Compound & Space group & System & Functional & Remark & Result \\
\hline
gaseous CoOI & - & name: iodooxocobalt & ωB97M-V//ωB97X-D3(BJ) & - & Co 3d share of the extra electron's orbital in the relaxed anion 58 %; Co 4s share of the extra electron's orbital in the relaxed anion 29 %; O 2p share of the extra electron's orbital in the relaxed anion 11 %; root-mean-square radius of the extra electron's orbital in the relaxed anion 1.3 Å \\
baddeleyite-type (P21/c) ZrO₂ with Ge substituting 3.12% of the cations and uncompensated vacancies on 3.12% of the O sites & - & relaxed lattice parameters and positions (zero stress), one Zr₃₁GeO₆₂ SQS, no configurational averaging & r²SCAN+rVV10 & not checked against measurements & shortest edge of the pseudocubic cell 5.127 Å; middle edge of the pseudocubic cell 5.223 Å; longest edge of the pseudocubic cell 5.309 Å \\
amorphous InGaZnO4 & - & O atom (bonded to 1 Ga and 2 Zn; 3.00 Å from the defect) at interstitial H (charge -1; as H on metal; nearest metals Zn at 1.7 Å, Ga at 1.7 Å, Zn at 2.7 Å, Ga at 3.2 Å and Ga at 3.2 Å) & r²SCAN & such values missed their lab check; a learned potential made the glass; usually not the lowest form at this charge & quadrupole coupling C_Q of ¹⁷O 5.47 MHz; field-gradient asymmetry η 0.47 \\
gas-phase reaction Si(CH3)2(N(CH3)2)2 + cyclo[NHSiH2NHSiH2] → Si(CH3)2(N(CH3)2)(NHSiH2NHSiH2N(CH3)2) & - & second reactant: a molecular model of a silazane ring of two Si; surface modeled: silicon nitride & PBE0-D3(BJ)//ωB97X-D3(BJ) & not checked against measurements; a structure keeps a stray imaginary mode & activation enthalpy at 298 K (from separated reactants, singlet path) 39.3 kJ/mol \\
cyclo[C(CH₂CH₃)CHCH(O)CHCH]* + O* → cyclo[C(CHCH₃)CHCH(O)CHCH]* + OH* on Ru(101̄1) & - & - & harmonic transition-state theory on r²SCAN+rVV10//rev-vdW-DF2 & the same calculation in rev-vdW-DF2 missed its lab check on barriers & log10 of the forward rate constant in s⁻¹ (200 °C, per site at unit coverages) 0.5; log10 of the forward rate constant in s⁻¹ (300 °C, per site at unit coverages) 2.6; log10 of the forward rate constant in s⁻¹ (400 °C, per site at unit coverages) 4.1; log10 of the backward rate constant in s⁻¹ (300 °C, per site at unit coverages) 1.2 \\
H₂O₂ on CH₃-terminated Si(111), all top-layer Si dangling bonds capped by CH₃ & - & 0.87 intact molecules per nm² & r²SCAN+rVV10 & at best metastable, as a reacted form is lower in r2SCAN+rVV10 & net Bader charge on the adsorbate -0.02 e; vacuum level shift on adsorption 0.12 eV \\
hydrolysis of the In–Sb bond in the InSb cluster model InCl₂(H₂O)-SbH₂ by H2O in aqueous solution & - & +3 explicit H2O, pure H2O, hydrolysis & r²SCAN-D4/SMD//B3LYP-D4 & this method missed its lab check; the change with temperature is unreliable; the metal has fewer neighbors than in many solids, so may react far more easily than its film; the metal may hold too few waters; ωB97M-V's barriers on metals are below measured ones & log10 of the Eyring rate per bond in s⁻¹ (80 °C, in pure water) -4.8; log10 of the Eyring rate per bond in s⁻¹ (160 °C, in pure water) -3.1 \\
β-N₄Si₃ & - & Zr on the Si site, overall spin moment 0 μB when the defect charge is 0, 1 μB when it is -1 & r²SCAN & such values missed their lab check & emission width at 0 K (hole capture at charge -1) 0.58 eV \\
antipolar orthorhombic (Pbca) ZrO2 with Gd on 3.12% of the cation sites and F on 1.56% of the anion sites & - & stress-free, one quasi-random Zr31GdO63F cell & r²SCAN+rVV10 & not checked against measurements & shortest edge of the pseudocubic cell 5.044 Å; middle edge of the pseudocubic cell 5.099 Å; longest edge of the pseudocubic cell 5.270 Å \\
bare TiSi₂ (C54) (001) & - & reaction Hf(NMe2)4 → C8H23HfN4* + H* (by C-H scission; Hf(NMe2)4 = tetrakis(dimethylamido)hafnium), simulation cell cross-section 1.57 nm² & RPBE//r²SCAN+rVV10 & r2SCAN+rVV10 missed its lab check on barriers; the slab has a lower form & activation barrier (from the adsorbed state) 1.12 eV; transition-state energy (relative to the separated reactants) 0.68 eV \\
methylated amorphous SiO2 (a model of SiOCH), with 2.8 Si-CH3 and 1.4 OH per nm² & - & reaction O-H* + Ru(tmm)(CO)3 → O-Ru(CO)3(tmm·H)* (Ru(tmm)(CO)3 = tricarbonyl(trimethylenemethane)ruthenium) at a full inhibitor layer of butylphosphonic acid (bound by BuPO3H2 + OH* → PC4H10O3* + H2O; 0.7 per nm²), 1.45 nm² cell, gas at 10 Pa & transition-state theory on optB88-vdW//r²SCAN+rVV10 & not checked against measurements; one patch of a glass that a learned potential made; the slab may have a lower form; with estimated vibrations & Arrhenius activation energy of the reaction from the adsorbed state (250 °C) 1.40 eV; log10 of the rate constant of the reaction from the adsorbed state in s⁻¹ (250 °C) -0.4; log10 of the reverse rate constant in s⁻¹ (250 °C) 3.8; log10 of the forward rate per site in s⁻¹, ignoring the reverse reaction (250 °C) -7.4 \\
gaseous WCl⁻ & - & quintet, anion of: tungsten monochloride & ωB97X-D3(BJ) & - & W-Cl distance 2.369 Å \\
gas-phase reaction TiH4 + H2S → TiH3(SH) + H2 & - & - & transition-state theory on PBE0-D3(BJ)//ωB97M-V & not checked against measurements; the reactants first form a complex; a lower saddle may have been missed; the barrier from the reactants' complex may be much higher; at the collision or kT/h limit & log10 of the rate per molecule in s⁻¹ under 100 Pa of the co-reactant (200 °C) 6.9; log10 of the rate per molecule in s⁻¹ under 100 Pa of the co-reactant (300 °C) 6.9; log10 of the rate per molecule in s⁻¹ under 100 Pa of the co-reactant (400 °C) 6.8 \\
2H-WSe2 & P63/mmc & Ca on W's site & HSE06 & - & highest stable charge 0.00 e; lowest stable charge -2 e \\
amorphous InZnO_x (In/Zn = 1/3) & - & O atom (bonded to 2 In and 2 Zn; 3.02 Å from the defect) at an O vacancy (charge 0; the missing O was bonded to 2 In and 2 Zn; nearest metals In at 1.7 Å, Zn at 2.3 Å, In at 2.5 Å, Zn at 2.6 Å and Zn at 3.1 Å) & HSE06 on r²SCAN geometries & such values missed their lab check; a learned potential made the glass; it may ionize in a larger cell; includes a lasting rearrangement of the glass & quadrupole coupling C_Q of ¹⁷O 1.82 MHz \\
HfO2/nitrided SiO2 on Si(001) & - & Si dangling bond (backed by two Si and one O) (charge 0; spin moment 1 μB; 0.4 Å into the Si from the Si/SiO2 interface at the channel's lower face; nearest its centre are Si at 0.0 Å, O at 1.7 Å and Si at 2.4 Å) in a stack & PBEsol on HSE06 geometries & atoms' shifts narrowly missed their lab check; one small model of the interface & initial-state Si 2p binding-energy shift caused by the defect (one atom 3.9 Å from the defect's centre) 0.00 eV; initial-state Si 2p binding-energy shift caused by the defect (one atom 4.0 Å from the defect's centre) 0.00 eV; initial-state Si 2p binding-energy shift caused by the defect (mean over 3 atoms 4.1 Å from the defect's centre) 0.01 eV; initial-state O 1s binding-energy shift caused by the defect (mean over 3 atoms 4.1 Å from the defect's centre) 0.00 eV; initial-state O 1s binding-energy shift caused by the defect (one atom 4.2 Å from the defect's centre) 0.01 eV \\
AlMe2Cl adsorbed on fluorinated rutile GeO2(110), with 5.6 terminal F and 5.6 bridging F per nm² & - & coverage 0.93 per nm², reacted: AlC2H6FCl (with F from the surface, on F), 1 Al-C bond opened and 1 C-C bond formed & rev-vdW-DF2//r²SCAN+rVV10 & not checked against measurements; electrons probably enter the slab's conduction band, so it's sensitive to the cell and method; depends on the slab's thickness; counts from the monomer, though the vapour can be largely dimers; other products may be lower & reactive adsorption energy from the gas (negative if exothermic) -2.42 eV \\
InAl7N8 & Cm & W on Al's site, an ordered alloy, on the 4b site with 4 N neighbours at a mean 1.90 Å & HSE06 & - & distance from the W atom to its nearest neighbour, N (charge 0) 2.00 Å; displacement of the W atom from the lattice site (charge 0) 0.23 Å; distance from the W atom to its nearest neighbour, N (charge -1) 2.03 Å; displacement of the W atom from the lattice site (charge -1) 0.27 Å \\
reaction Mo(CH2CHCH2)Cp(CO)2(g) + 8 NH3(g) → Mo(s) + 8 HCN(g) + 2 CO(g) + 13 H2(g) & - & - & CCSD(T) with measured sublimation enthalpies & - & reaction enthalpy at 298 K 13.80 eV \\
bulk solid phase of NiCl₂ & R-3m & etch reaction NiCl2(s) + CO(g) → NiCl2(CO)(g) & HSE06-D3(BJ)//r²SCAN+rVV10 & only r2SCAN+rVV10 has a lab check's verdict; another spin state is close in energy & overall reaction energy per atom removed 1.98 eV \\
a-TiO₂ (4.1 OH/nm²) & - & tetrakis(dimethylamido)hafnium adsorbed on a full inhibitor layer of ethanol (bound by EtOH + OH* → C2H5O* + H2O; 4.1 per nm²), simulation cell cross-section 1.46 nm² & optB88-vdW//r²SCAN+rVV10 & not checked against measurements; one patch of a glass that a learned potential made & molecular adsorption energy (negative if bound) -1.81 eV \\
wet-chemical oxidation of the germanium–silicon bond in Ge(SiH₃)(OH)₂–SiH₃ (SiGe cluster model) by aqueous peracetic acid & - & extra explicit H2O: 3, etchant: 1 mol/L, reaction type: multistep oxidation & ωB97M-V/C-PCM//B3LYP-D4 & this method missed its lab check & Gibbs energy of the reactant complex relative to the separated reactants (25 °C) 22.2 kJ/mol; Gibbs energy of the first transition state relative to the separated reactants (Ge-O forms and 3 H transfers, 25 °C) 75.6 kJ/mol; Gibbs energy of the first intermediate relative to the separated reactants (adduct, 25 °C) 22.7 kJ/mol; Gibbs energy of the second transition state relative to the separated reactants (Si-O forms and Ge-O breaks, 25 °C) 79.2 kJ/mol; Gibbs energy of the second intermediate relative to the separated reactants (with the bond whole, 25 °C) 65.0 kJ/mol; Gibbs energy of the third transition state relative to the separated reactants (Ge-O forms, Ge-Si breaks, O-O breaks and 2 H transfers, 25 °C) 73.2 kJ/mol \\
3-atom Pd cluster on the Cu(100) surface & - & lowest-energy 2D structure, lying flat & r²SCAN+rVV10 & - & shortest Pd-Pd distance within the cluster 2.64 Å; shortest distance to a surface Cu atom 2.46 Å; net Bader charge on the cluster -0.76 e; net Hirshfeld spin moment on the cluster 0.0 μB; adhesion energy against the free cluster frozen in this shape (positive if bound) 9.92 eV \\
*AlH₃Cl → *AlH₃ + *Cl over Ir(111) & - & - & harmonic transition-state theory on rev-vdW-DF2 & this method missed its lab check on barriers; a bond is so stretched that an adsorbate may be little more than its pieces; the barrier may be far too high, as the path may not begin at the reactant's lowest pose & log10 of the forward rate constant in s⁻¹ (200 °C) -1.2; log10 of the forward rate constant in s⁻¹ (300 °C) 1.2; log10 of the forward rate constant in s⁻¹ (400 °C) 2.9; log10 of the backward rate constant in s⁻¹ (300 °C, per site at unit coverages) 10.3 \\